DFT results

La3Al5O12 in Ia-3d (gap: HSE06, wavelength: 589, thickness: 500) was studied in r2SCAN with independent particles and HSE06's gap, at 589 nm, where its n at 589 nm (for ħω < direct Eg) equals 1.86 and its optical birefringence at λ = 589 nm (provided ħω is below the direct bandgap) equals 0.000.